First-principles data

[rev-vdW-DF2] Mg₃PtPd(010) surface [Cmcm], 15.9 Å film (remark: doubtful: it includes the strain energy of another functional's geometry): surface energy = 0.67 J/m²
[BLYP] Ti₄Nb₃ [P2₁/m]: density of states within about 0.4 eV of the Fermi level = 1.558 states/eV per atom